Calculated properties

With r2SCAN+rVV10//rev-vdW-DF2, we obtain for Cu(hfac)(cod)* → Cu(cyclo[CH₂CH₂CHCHCH₂CHCHCH])(hfac)* + H* on θ-CuAl₂(001), Al-terminated, + 1.6 CH₃CH(CH₂)CH₃/nm² (1.83 nm² cell, cod: 1,5-cyclooctadiene, hfac: hexafluoroacetylacetonate) (remark: the same calculation in rev-vdW-DF2 missed its lab check on clean surfaces' barriers; the surface itself rearranges; an adsorbed state may be short-lived; it may split as it lands; the layer has a lower arrangement that the search missed) an activation barrier from the adsorbed reactant of 1.76 eV. With harmonic transition-state theory on RPBE//rev-vdW-DF2, we obtain for HCOOH(ads) → HCOO(ads) + H(ads) on Ru(0001) with 1.3 nm⁻² of preadsorbed hexafluoroacetylacetonate (1.59 nm² cell, hfac: hexafluoroacetylacetonate) a log10 of the backward rate constant in s⁻¹ (300 °C, per site at unit coverages) of 3.7. With rev-vdW-DF2, we obtain for the band of the Si-Si stretch of SiH bonded to two Cl and Si (mixed with the symmetric Si-Cl stretch of Cl bonded to Si; motion of the slab's own bonds; one mode per cell) at the reacting site after the step SiH2Cl2(g) → SiHCl2* + H* (at the two atoms of one dimer (bare Si and bare Si)) on clean Si₀.₂₅Ge₀.₇₅(001)-(2×1) surface (2.5 nm² cell) (remark: not checked against measurements; the product may have lower forms) an infrared intensity (per cell, field normal to the surface) of 6.4 km/mol. With HSE06 ΔSCF on r2SCAN+rVV10 geometries, we obtain for a Si atom (bonded to 3 H and N) of intact adsorbed SiH3(NiPr2) on bare β-Si3N4(0001) (coverage 0.67 per nm²) (remark: not checked against measurements; the surface is metastable, as it has a lower form; at best metastable, as a reacted form is lower) a core-level Si 2p3/2 binding-energy shift (relative to Si bonded to 3 H and N in gaseous SiH3(NiPr2)) of 1.30 eV. Calculations on thermal ALD of Ni on Ni(111) from Ni(dmap)2, then H2 (doses: 10 Pa for 2 s then 100 Pa for 10 s, with 5 s purges, dmap: 1-dimethylamino-2-propoxide) with a mean-field microkinetic model on optB88-vdW//rev-vdW-DF2 (worse than guessing on published processes) (remark: this model missed its lab check; the model has no sink for the precursor's carbon, so any that stays limits growth; self-limited growth, with solid C favoured) yield a net Ni growth per cycle (200 °C) of 16 atoms/nm². With r2SCAN on HSE06 geometries, we obtain for Nb on Zr's site next to Si on Zr's site in monoclinic ZrO2 (space group P21/c) (charge -1, spin 1, about C1 symmetry, nucleus: Nb with 7 O at 2.15 to 2.30 Å, part of the defect and with the most spin) (remark: not checked against measurements) a quadrupole coupling eQVzz/h of ⁹³Nb of -29.7 MHz. Calculations on an O vacancy with added 2 F near the interface of SiO2 on Si(001) (model 2) (1.4 Å into the amorphous SiO2 from interface 1) with r2SCAN (remark: one site in one model; not checked against measurements) yield a passivation reaction energy (negative if exothermic) exchanging atoms with F2 molecules (Fermi level at mid-gap of Si) of -8.78 eV and a passivation reaction energy (negative if exothermic) from 2 HF, releasing H2 (Fermi level at mid-gap of Si) of -3.14 eV. Calculations on the ligand transfer F* + AlCl(CH3)2 → Cl* + AlF(CH3)2, which hands Cl to a top Y atom (originally bonded to 8 F) on YF₃ (010) surface (1.66 nm² cell) with r2SCAN+rVV10 (remark: not checked against measurements) yield an adsorption energy before reaction (negative if bound) of -1.60 eV, a reaction energy (from the separated reactants to the separated products) of -0.10 eV, a reaction energy (from the separated reactants to the adsorbed products, before desorption) of -2.09 eV and a desorption energy of the gaseous product of 1.99 eV. Calculations on a Zn atom (bonded to 4 O; 3.45 Å from the defect) at an O vacancy holding two H (charge +2; as one H on metal and a hydroxyl; the missing O was bonded to 2 In and 2 Zn; nearest metals Zn at 1.9 Å, Zn at 1.9 Å, In at 2.6 Å, In at 2.9 Å and Zn at 3.3 Å) in amorphous ternary oxide containing indium and zinc in a mole ratio of 1 to 5 with LAK on r2SCAN geometries (remark: such values missed their lab check; a learned potential made the glass; the sign means little, as η is near 1) yield a quadrupole coupling C_Q of ⁶⁷Zn of 22.2 MHz. Calculations on a Ga atom (bonded to 4 O; 3.58 Å from the defect) at an O vacancy (charge +2; the missing O was bonded to 2 Ga and 1 Zn; nearest metals Ga at 2.1 Å, Ga at 2.4 Å, Ga at 2.8 Å, Ga at 3.0 Å and Zn at 3.2 Å) in amorphous mixed oxide of indium, gallium and zinc in the atomic proportions 1:4:1 with r2SCAN (remark: not checked against measurements; a learned potential made the glass; without the cell's charged background, about 0.2 eV higher per unit of positive charge; with the core hole its sign may differ) yield an initial-state Ga 1s binding-energy shift (relative to its element's mean in the defect-free film) of 0.55 eV and an initial-state Ga 1s binding-energy shift (relative to the same atom without the defect) of 0.20 eV. Calculations on an O atom (bonded to 2 In and 2 Zn; 2.72 Å from the defect) at an O vacancy (charge 0; the missing O was bonded to 1 In, 1 Ga and 1 Zn; nearest metals In at 1.3 Å, Ga at 1.7 Å, Zn at 3.2 Å, In at 3.4 Å and Zn at 3.5 Å) in amorphous In-Ga-Zn oxide (In:Ga:Zn = 1:2:1) with HSE06 on r2SCAN geometries (remark: such values missed their lab check; a learned potential made the glass; includes a lasting rearrangement of the glass; the sign means little, as η is near 1) yield a quadrupole coupling C_Q of ¹⁷O of 3.78 MHz. With PBEsol, we obtain for randomly placed Zr atoms on Cu sites in Cu (space group Fm-3m) (5.8 per 100 lattice sites) a density of states at the Fermi level of 0.38 states/(eV atom).